Within DD-r2SCAN, the Sb_Si-Zn_Si associate in Si (total magnetic moment 1 μB for q = 0 and 0 μB for q = -1) (remark: such values missed their lab check) is found to have a relaxation energy (charge 0, from the geometry of charge -1) of 0.07 eV, a Huang Rhys factor (charge 0, from the geometry of charge -1) of 3.2, an effective phonon energy (charge 0, along the 0/-1 configuration coordinate) of 22 meV, a relaxation energy (charge -1, from the geometry of charge 0) of 0.12 eV, a Huang Rhys factor (charge -1, from the geometry of charge 0) of 4.5 and an effective phonon energy (charge -1, along the 0/-1 configuration coordinate) of 26 meV.

Within HISS, As on Ga's site in β-Ga2O3 in C2/m (on the Ga site with 6 O neighbours at a mean 2.00 Å, net spin 1 μB at charge +1 and 0 μB at charge 0, in a metastable form at charge +1) (remark: one charge is never the lowest (negative U); such values missed their lab check) is found to have a relaxation energy (charge +1, from the geometry of charge 0) of 1.46 eV, a Huang Rhys factor (charge +1, from the geometry of charge 0) of 35, an effective phonon energy (charge +1, along the +1/0 configuration coordinate) of 37 meV, a relaxation energy (charge 0, from the geometry of charge +1) of 1.51 eV, a Huang Rhys factor (charge 0, from the geometry of charge +1) of 42 and an effective phonon energy (charge 0, along the +1/0 configuration coordinate) of 32 meV.

Within HISS, Bi_Y in cubic Y2O3 in Ia-3, cubic (6-fold O-coordinated Y site, mean distance 2.28 Å, total magnetic moment 1 μB for q = -3 and 0 μB for q = -4) (remark: one charge is never the lowest (negative U); it has rearranged away from the named sites; the same atoms are lower as another defect; such values missed their lab check) is found to have a relaxation energy (charge -3, from the geometry of charge -4) of 1.07 eV, a Huang Rhys factor (charge -3, from the geometry of charge -4) of 35, an effective phonon energy (charge -3, along the -3/-4 configuration coordinate) of 25 meV, a relaxation energy (charge -4, from the geometry of charge -3) of 1.17 eV, a Huang Rhys factor (charge -4, from the geometry of charge -3) of 39 and an effective phonon energy (charge -4, along the -3/-4 configuration coordinate) of 25 meV.

Within HISS, the Li_Ga-Mg_Ga associate in GaN (total magnetic moment 2 μB for q = -1 and 1 μB for q = -2) (remark: the pair isn't bound at some charges; such values missed their lab check) is found to have a relaxation energy (charge -1, from the geometry of charge -2) of 0.79 eV, a Huang Rhys factor (charge -1, from the geometry of charge -2) of 19, an effective phonon energy (charge -1, along the -1/-2 configuration coordinate) of 37 meV, a relaxation energy (charge -2, from the geometry of charge -1) of 0.90 eV, a Huang Rhys factor (charge -2, from the geometry of charge -1) of 19 and an effective phonon energy (charge -2, along the -1/-2 configuration coordinate) of 43 meV.

The In_Zn-H_i associate in ZnO (μ_tot(q = +1) = 1 μB, μ_tot(q = 0) = 0 μB, q = +1 in a metastable atomic configuration) was studied in DD-r2SCAN (remark: one charge is never the lowest (negative U); the pair isn't bound at some charges; such values missed their lab check), where its relaxation energy (charge +1, from the geometry of charge 0) equals 0.92 eV, its Huang Rhys factor (charge +1, from the geometry of charge 0) equals 28, its effective phonon energy (charge +1, along the +1/0 configuration coordinate) equals 28 meV, its relaxation energy (charge 0, from the geometry of charge +1) equals 1.20 eV, its Huang Rhys factor (charge 0, from the geometry of charge +1) equals 30 and its effective phonon energy (charge 0, along the +1/0 configuration coordinate) equals 37 meV.

The N_O-Si_Ga associate in InGaZnO4 in P2/m, monoclinic (ordered-cation cell, O site, neighbours 2 Ga + 2 Zn, d_avg = 2.03 Å, M = 0 μB (q = +2), M = 1 μB (q = +1), metastable at q = +2) was studied in HSE06 (remark: a lower electronic state was found; from an extrapolated curve; such values missed their lab check), where its relaxation energy (charge +1, from the geometry of charge +2) equals 4.40 eV.

The Mg_Si-Si_C associate in 4H-SiC (on the quasi-cubic site of C and the quasi-cubic site of Si, net spin 0 μB at charge 0 and 1 μB at charge -1) was studied in r2SCAN (remark: such values missed their lab check), where its relaxation energy (charge 0, from the geometry of charge -1) equals 0.30 eV, its Huang Rhys factor (charge 0, from the geometry of charge -1) equals 6.1, its effective phonon energy (charge 0, along the 0/-1 configuration coordinate) equals 40 meV, its relaxation energy (charge -1, from the geometry of charge 0) equals 0.33 eV, its Huang Rhys factor (charge -1, from the geometry of charge 0) equals 6.5 and its effective phonon energy (charge -1, along the 0/-1 configuration coordinate) equals 42 meV.

Within r2SCAN, C_O in HfZrO4 in Pc, monoclinic (O position, neighbour shell 2 Hf + 2 Zr averaging 2.19 Å, spin moment 0 μB at q = +2, 1 μB at q = +1, metastable at q = +2) (remark: one charge is never the lowest (negative U); such values missed their lab check) is found to have a relaxation energy (charge +2, from the geometry of charge +1) of 1.22 eV, a Huang Rhys factor (charge +2, from the geometry of charge +1) of 34, an effective phonon energy (charge +2, along the +2/+1 configuration coordinate) of 30 meV, a relaxation energy (charge +1, from the geometry of charge +2) of 1.30 eV, a Huang Rhys factor (charge +1, from the geometry of charge +2) of 36 and an effective phonon energy (charge +1, along the +2/+1 configuration coordinate) of 31 meV.